methyl-functionalized amorphous SiO$_2$ (model of SiOCH) with 2.8 Si-CH$_3$/nm² and 1.4 OH/nm², reaction AsH3 → AsH2* + H* (with the H going to the surface's O, opening one of the surface's Si-O bonds), 1.45 nm² cell; r2SCAN+rVV10 (remark: one patch of a glass that a learned potential made; the slab may have a lower form); length of the H-O bond created by the reaction, measured in the product 0.96 Å; length of the As-Si bond created by the reaction, measured in the product 2.34 Å
amorphous Al2O3 with 7.2 OH per nm², reaction Hhfac → hfac* + H* (by O-H scission; Hhfac = hexafluoroacetylacetone (enol)), 1.11 nm² cell; r2SCAN+rVV10 (remark: one patch of a glass that a learned potential made; the path is probably at a poor site; the slab has a lower form); length of the H-O bond created by the reaction, measured in the product 1.02 Å; length of the O-Al bond created by the reaction, measured in the product 2.03 Å